Formula, Symmetry, Method, Result
MgNiH3, Pm-3m, r²SCAN, crystallographic density D_x 3.92 g/cm3; decomposition energy (negative if stable) 32 meV atom⁻¹; cohesion energy 2.86 eV atom⁻¹; N(E_F) 0.12 per eV per atom
AuAg₂I₃, P3m1, r²SCAN, crystallographic density D_x 6.29 g/cm3; decomposition energy (negative if stable) 66 meV atom⁻¹; cohesion energy 2.33 eV atom⁻¹
Li2SiSeS4, Pnma, r²SCAN, crystallographic density D_x 2.27 g/cm3; cohesion energy 3.57 eV atom⁻¹
GeSb2Se4, R-3m, r²SCAN+rVV10, crystallographic density D_x 5.85 g/cm3; decomposition energy (negative if stable) 30 meV atom⁻¹; cohesion energy 3.17 eV atom⁻¹